First-principles data

amorphous In-Ga-Zn oxide (In:Ga:Zn = 5:1:3), Zn atom (bonded to 4 O; 3.82 Å from the defect) at an O vacancy (charge +2; the missing O was bonded to 3 In and 1 Zn; nearest metals Zn at 2.2 Å, In at 2.4 Å, In at 2.5 Å, In at 2.6 Å and In at 3.0 Å) by LAK on r2SCAN geometries (remark: such values missed their lab check; a learned potential made the glass) → ⁶⁷Zn C_Q -20.3 MHz
α-gallium mononitride, Mn(Ga)–S(N) center, charge +1, spin 2, about Cs symmetry, nucleus: Ga with 4 N at 1.92 to 1.97 Å, 2.87 Å from the atom with the most spin, mean of 2 alike by DD-PBE0 on HSE06 geometries (remark: the isotropic part lacks core polarization) → Fermi contact term for ⁶⁹Ga 12.8 MHz, ⁶⁹Ga anisotropic hyperfine parameter b (A∥ = a + 2b) 1.07 MHz
aqueous-phase intermediate of the oxidation of Si(GeH₃)(OH)₂-GeH₃, a SiGe cluster model, at its Si-Ge bond by the HO₂⁻ anion, no further explicit waters, etchant at 1 mol/L, multistep oxidation; at this point: adduct by ωB97M-V/SMD//B3LYP-D4 → WBI(Si–Ge_leaving) 0.80, IAO net charge q(Si) of the central atom 1.30 e, leaving-germanium IAO charge 0.09 e
subsurface interstitial Cl under the Si-terminated IrSi(011) surface, axes b < a < c, 1.3 Cl atoms/nm², most stable site 2.15 to 4.3 Å deep by RPBE on rescaled rev-vdW-DF2 geometries (remark: the same calculation in rev-vdW-DF2 missed its lab check on pure metals; a whole plane shifted sideways, so it may depend on the slab's size; metastable, as a structure with a displaced host atom lies lower) → chlorine incorporation energy for μ_Cl = E(HCl) − ½ E(H₂) (gas-phase references, negative if exothermic) 5.13 eV, relative energy (on-surface chlorine taken as zero) 6.21 eV
amorphous indium gallium zinc oxide with an atomic ratio of In:Ga:Zn = 3:1:1, In atom (bonded to 5 O at 2.10 to 2.17 Å), undefected host, quenched structure no. 5 by r2SCAN with semicore states (remark: such values missed their lab check, which had only other elements; a learned potential made the glass) → ¹¹⁵In quadrupolar coupling constant C_Q 228 MHz
CuAu-type GaInAs₂, Si(In)–Hᵢ center, In/Ga ordered on alternating (001) planes (real alloy mostly random), charge state 0, Cs symmetry by RPBE at r2SCAN's lattice → bond length r(H–Si) at the defect centre (64-site cell, one-point Brillouin-zone sampling) 1.532 Å
gaseous Zr(NEt2), name: (diethylamido)zirconium by G0W0@ωB97X-D3(BJ)//ωB97X-D3(BJ) (remark: not checked against measurements; a ground state's spin is unsure) → E_B of occupied level 13 (numbered from the HOMO, degenerate levels grouped) 21.1 eV, E_B of occupied level 14 (numbered from the HOMO, degenerate levels grouped) 23.0 eV, E_B of occupied level 15 (numbered from the HOMO, degenerate levels grouped) 24.5 eV, E_B of occupied level 16 (numbered from the HOMO, degenerate levels grouped) 27.4 eV, E_B of occupied level 17 (numbered from the HOMO, degenerate levels grouped) 36.1 eV, E_B of occupied level 18 (numbered from the HOMO, degenerate levels grouped) 37.1 eV
substitutional Sc at the Co site 4.3 Å below the Co/Si-terminated CoSi(100) surface by RPBE on rescaled rev-vdW-DF2 geometries (remark: the same calculation in rev-vdW-DF2 missed its lab check on pure metals; the clean slab may be magnetic) → incorporation energy of Sc in place of Co with respect to crystalline Sc and ferromagnetic crystalline Co 2.10 eV
HfO₂ (tetragonal, P42/nmc) with 3.12% of the anions replaced by Se, Hf₃₂O₆₂Se₂ supercell, cell shape and volume relaxed to zero stress by PBEsol (remark: not checked against measurements; the tetragonal cell is distorted, and is tetragonal only on average) → smallest pseudocubic lattice constant 5.106 Å, middle pseudocubic lattice parameter 5.128 Å, longest edge of the pseudocubic cell 5.268 Å
gas-phase dissociation SnMe2(NMe2) → SnMe2 + NMe2 by CCSD(T)//ωB97X-D3(BJ) (remark: not checked against measurements) → bond strength (BDE, 0 K) 1.62 eV
diffusion of N in bulk bcc Ta by RPBE (remark: the same calculation in r2SCAN missed its lab check) → ΔE_sub of N relative to the most stable N state there 2.51 eV, E(N_i) − E(most stable N state there) 0.00 eV
fully dehydroxylated α-quartz SiO₂(0001) (siloxane-terminated), band of the antisymmetric Si-C stretch of CH3 bonded to Si (mixed with the rock of CH3 bonded to Si; one mode per cell) at the reacting site after the step SiMe3(NMe2) → SiMe3* + NMe2*, cell area 1.4 nm² by PBEsol (remark: not checked against measurements; the product may have lower forms) → integrated IR absorption intensity per cell, polarised along the surface normal 0.5 km/mol
subsurface interstitial O under the stepped Ru(10-15) surface, the most weakly bound atom of an adsorbed layer of 14.8 O atoms/nm² (15 per cell), with the others left on the surface, most stable site up to 2.15 Å deep by r2SCAN+rVV10 on rescaled rev-vdW-DF2 geometries (remark: the same calculation in rev-vdW-DF2 missed its lab check on pure metals) → relative energy (on-surface oxygen taken as zero) 1.66 eV
amorphous In-Ga-Zn oxide (In:Ga:Zn = 2:1:2), O atom (bonded to 1 In and 2 Zn; 2.98 Å from the defect) at interstitial H (charge -1; as H on metal; nearest metals In at 1.8 Å, Zn at 1.9 Å, Ga at 2.7 Å, Zn at 2.8 Å and In at 3.6 Å) by LAK on r2SCAN geometries (remark: such values missed their lab check; a learned potential made the glass; usually not the lowest form at this charge; includes a lasting rearrangement of the glass) → C_Q (e²qQ/h) of ¹⁷O 4.98 MHz
amorphous GeSe2, reaction Ge-Se + HCl → Ge-Cl + H-Se of one molecule with one Ge-Se bond, at one 2.36 Å bond picked as typical, with the attacked Ge bonded to 4 Se, and the leaving Se to 2 Ge at an angle of 102° to the bond by r2SCAN+rVV10 (remark: a learned potential made the glass) → zero-point contribution to the precursor-state energy (referenced to the gas-phase molecule and pristine glass) 0.04 eV, ZPE correction to the TS energy (relative to the gas-phase molecule and the empty glass) -0.02 eV, ZPE correction to ΔE_rxn (relative to the separated gas molecule and glass) 0.05 eV
As vacancy in the interfacial region of pseudomorphic In₀.₅Ga₀.₅As on InP(001), distance into In₀.₅Ga₀.₅As from interface 2: 9.6 Å, first coordination shell of 2 Ga and 2 In by r2SCAN (remark: one site in one model; one charge is only metastable; not converged with the cell's size; the same calculation in HSE06 missed its lab check) → (+1/-1) charge transition level above the VBM of In₀.₅Ga₀.₅As 0.49 eV, (0/-1) charge transition level above the VBM of In₀.₅Ga₀.₅As 0.46 eV, (-1/-2) charge transition level above the VBM of In₀.₅Ga₀.₅As 0.86 eV
cleavage of the Si–O bond in Si(CH₃)(OH)₂-OSiH₃, a molecular model of low-k organosilicate glass, by the OH⁻ ion in water, 1 further explicit water, etchant at 1 mol/L, associative path by DLPNO-CCSD(T)/CBS//B3LYP-D4 plus ωB97M-V/SMD solvation (remark: this method missed its lab check; the change with temperature is unreliable; with so few waters the barrier may be far off) → log10 of the per-bond transition state theory rate in s⁻¹ at 80 °C in 1 M etchant 4.4
amorphous indium gallium zinc oxide with an atomic ratio of In:Ga:Zn = 1:2:1, O atom (neighbours Ga at 1.86 Å (which has 5 O), Ga at 1.90 Å (4 O), Zn at 2.03 Å (5 O); 2.73 Å from the defect) at interstitial H (charge -1; as H on metal; nearest metals Ga at 1.6 Å, Ga at 1.8 Å, Ga at 2.8 Å, In at 3.0 Å and Ga at 3.2 Å) by LAK ΔSCF on r2SCAN geometries (remark: not checked against measurements; a learned potential made the glass; usually not the lowest form at this charge; without the cell's charged background, about 0.2 eV higher per unit of positive charge) → E_B(O 1s) − ⟨E_B(O 1s, defect-free film)⟩ -0.56 eV
amorphous indium gallium zinc oxide with an atomic ratio of In:Ga:Zn = 1:3:2, O atom (of a hydroxyl; neighbours Ga at 1.95 Å (which has 4 O), Zn at 2.00 Å (5 O), Zn at 2.22 Å (4 O); H at 1.003 Å; 1.0 Å from the defect) at interstitial H (charge +1; as a hydroxyl; nearest metals Ga at 2.3 Å, Zn at 2.4 Å, Zn at 2.5 Å, Zn at 2.7 Å and Ga at 2.9 Å) by LAK with a full core hole on r2SCAN geometries (remark: such values missed their lab check; a learned potential made the glass; includes a lasting rearrangement of the glass) → O K-edge absorption onset shift relative to the same atom without the defect 1.67 eV, E_centroid(with defect) − E_centroid(without defect) for the same atom's O K-edge absorption 1.37 eV
unpassivated θ-TaN(0001), Ta-terminated, ordered monolayer of the carboxylic acid C19H38O2 (R-COOH → RCOO* + ½ H2, R = octadecyl), surface density 4.48 molecules per nm², 1 in each cell by optB88-vdW on rev-vdW-DF2 geometries (remark: not checked against measurements; the uncoated surface has a lower, rebuilt form; a carboxylate has bent over, and binds through its carbon too) → per-molecule reaction energy ΔE_r (from the uncoated surface and gaseous reactant, ΔE_r < 0 favorable) -5.25 eV
In-Ga-O in the amorphous phase (In:Ga at. ratio 3:1), O atom (bonded to 2 In and 1 Ga; to 3 In and 1 Ga without the defect; 3.02 Å from the defect) at an O vacancy holding one H (charge +1; as H on metal; the missing O was bonded to 4 In; nearest metals In at 1.9 Å, In at 2.3 Å, In at 2.6 Å, In at 2.8 Å and In at 3.3 Å) by r2SCAN (remark: such values missed their lab check; a learned potential made the glass) → C_Q (e²qQ/h) of ¹⁷O -4.15 MHz, asymmetry η_Q of the quadrupole coupling tensor 0.38
amorphous indium gallium zinc oxide with an atomic ratio of In:Ga:Zn = 2:3:1, Ga atom (bonded to 4 O; 3.40 Å from the defect) (the higher in shift of 2 such) at an O vacancy holding one H (charge -1; as H on metal; the missing O was bonded to 2 In, 1 Ga and 1 Zn; nearest metals In at 2.1 Å, Zn at 2.1 Å, Ga at 2.3 Å, In at 2.9 Å and Ga at 3.4 Å) by r2SCAN (remark: not checked against measurements; a learned potential made the glass; it may ionize in a larger cell; metals trap two of the electrons, and in HSE06 such forms are almost never as stable as charge +1; without the cell's charged background, about 0.2 eV higher per unit of positive charge; with the core hole its sign may differ) → initial-state contribution to the Ga 1s binding energy shift from the average over Ga atoms in the defect-free film -0.01 eV, Ga 1s binding energy shift in the initial-state approximation, relative to the same atom without the defect -0.03 eV
180° domain wall of (010) orientation in ZrO₂ in its polar orthorhombic Pca2_1 structure, wall of local Pbca symmetry, tetragonal pattern inverted, polar layers in registry, transverse strain -1.5% (a) and 0% (b) by HSE06 on r2SCAN+rVV10 geometries (remark: not checked against measurements) → domain wall energy -18.6 mJ/m²
cubic yttrium sesquioxide, Al(Y)–Ca(Y) center, net charge 0, electron spin 1/2, host Y sites with 6 bonds to O averaging 2.28 Å and 6 averaging 2.28 Å, symmetry close to C1 by r2SCAN on HSE06 geometries (remark: a lower, rearranged state exists) → net unpaired spin on all aluminum atoms combined -0.01 electrons, net unpaired spin on all calcium atoms combined 0.00 electrons, net unpaired spin on all oxygen atoms combined 1.03 electrons, net unpaired spin on all yttrium atoms combined -0.02 electrons
the reaction ScBr3* + SiH3* → ScBr2* + SiH3Br* on Sc/Si-terminated ScSi(010) (axes c < a < b) by harmonic transition-state theory on RPBE//rev-vdW-DF2 (remark: no saddle, and the path may rise further) → log₁₀(k_1/s⁻¹), forward step, per site with θ = 1 for each adsorbed reactant, T = 200 °C -10.8, log₁₀(k_1/s⁻¹), forward step, per site with θ = 1 for each adsorbed reactant, T = 300 °C -6.9, log₁₀(k_1/s⁻¹), forward step, per site with θ = 1 for each adsorbed reactant, T = 400 °C -4.1, log10 of the reverse reaction rate per site in s⁻¹ at unit coverages and 300 °C 8.3
the gas-phase dissociation LaH(NMe2)2⁺ → La(NMe2)2⁺ + H by ωB97M-V//ωB97X-D3(BJ) (remark: not checked against measurements) → 0 K dissociation energy 0.66 eV
Ga-Zn-O in the amorphous phase (Ga:Zn at. ratio 1:2), Zn atom (with a share of the trapped electrons; neighbours O at 2.08 and 2.21 Å; H at 1.69 Å; nearest metal Ga at 2.52 Å; 1.36 Å from the defect) at an O vacancy holding one H (charge -1; as H on metal; the missing O was bonded to 1 Ga and 2 Zn; nearest metals Zn at 1.4 Å, Ga at 1.6 Å, Zn at 2.3 Å, Zn at 3.2 Å and Zn at 3.3 Å) by r2SCAN ΔSCF (remark: not checked against measurements; a learned potential made the glass; metals trap two of the electrons, and in HSE06 such forms are almost never as stable as charge +1; without the cell's charged background, about 0.2 eV higher per unit of positive charge) → E_B(Zn 2p) − ⟨E_B(Zn 2p, defect-free film)⟩ 0.26 eV
reaction Ni(EtCp)2(g) + 5 chd(g) → Ni(s) + 2 EtCpH(g) + 5 C6H6(g) + 4 H2(g), EtCpH: 1-ethylcyclopentadiene, chd: 1,3-cyclohexadiene by r2SCAN+rVV10//rev-vdW-DF2 (remark: this method missed its lab check, putting depositions too far uphill) → electronic reaction energy ΔE_r -1.22 eV, free energy change of the reaction at 200 °C, 1 bar of each gas -4.88 eV, free energy change of the reaction at 300 °C, 1 bar of each gas -5.46 eV, free energy change of the reaction at 400 °C, 1 bar of each gas -6.06 eV
chromium at the coincidence-lattice interface of copper (111) with the nitrogen-terminated (111) face of TiN, interfacial solute density of one atom per 0.66 nm², 4:3 surface cells in coincidence at 30°, TiN side strained by -2.4% and -2.4% by PBEsol (remark: not checked against measurements; an idealized interface, with no sites tried inside the TiN; the two sides sheared, so it depends on the coverage) → ΔE_seg for the most stable segregation site, bulk Cu substitutional reference (negative = attractive) -1.42 eV
In-Zn-O in the amorphous phase (In:Zn at. ratio 1:1), Zn atom (bonded to 4 O; 3.88 Å from the defect) at interstitial H (charge -1; as H on metal; nearest metals Zn at 1.6 Å, In at 2.0 Å, In at 2.7 Å, Zn at 2.7 Å and Zn at 2.8 Å) by r2SCAN (remark: not checked against measurements; a learned potential made the glass; usually not the lowest form at this charge; includes a lasting rearrangement of the glass; without the cell's charged background, about 0.2 eV higher per unit of positive charge; with the core hole its sign may differ) → initial-state contribution to the Zn 1s binding energy shift from the average over Zn atoms in the defect-free film 0.10 eV, Zn 1s binding energy shift in the initial-state approximation, relative to the same atom without the defect 0.29 eV
HfO₂ (hafnium(IV) oxide) in Pca2₁, orthorhombic, Sc(Hf), charge 0, spin 1/2, about C1 symmetry, nucleus: Hf with 7 O at 2.03 to 2.24 Å, 2.24 Å from the atom with the most spin by PBEsol on HSE06 geometries (remark: a lower, rearranged state exists; the electron may be partly the host's own; the isotropic part lacks core polarization) → isotropic hyperfine coupling constant of ¹⁷⁷Hf -11.1 MHz, axial part (A∥ − A_iso)/2 of the ¹⁷⁷Hf hyperfine tensor 0.00 MHz
Si dangling bond back-bonded to two O atoms and one Si atom near the SiO₂/Si₀.₇₅Ge₀.₂₅(110) interface (Si₀.₇₅Ge₀.₂₅ strained to Si), 1.4 Å into the amorphous SiO2 from interface 1, total charge 0, reaction: Si-Cl + H2O → Si-OH + HCl by RPBE (remark: one path at one site in one model; not checked against measurements) → E_IS − [E(neutral passivated site) + E(H₂O, gas)] 0.49 eV, final-state energy E_FS measured from the neutral passivated site and gas-phase H₂O at infinite separation 0.40 eV